{"formula": "α-cristobalite SiO2(101) slab bearing 4.9 single silanols (≡Si-OH) per square nanometer of surface", "case": "gain peak (mostly the antisymmetric C-H stretch of CH3 bonded to N) in the infrared difference spectrum (after less before, reacting groups only, field normal to the surface, 20 cm-1 line width) of the step O-H* + Mo(NMe2)4 → O-Mo(NMe2)3* + HNMe2, cell area 1.6 nm²", "xc": "r2SCAN+rVV10", "remark": "not checked against measurements; the product may have lower forms", "ΔIIR gained per cell (equal-height single line) [km/mol]": 5.6}
{"formula": "Si(100)-(2×1):H with one H bonded to each Si of every dimer", "case": "gain peak (mostly the antisymmetric deformation of CH3 bonded to C) in the infrared difference spectrum (after less before, reacting groups only, field normal to the surface, 20 cm-1 line width) of the step Si-H* + Hf(NEtMe)4 → Si-NEtMe* + HfH(NEtMe)3, cell area 1.2 nm²", "xc": "r2SCAN+rVV10", "remark": "not checked against measurements; the product may have lower forms", "ΔIIR gained per cell (equal-height single line) [km/mol]": 5.0}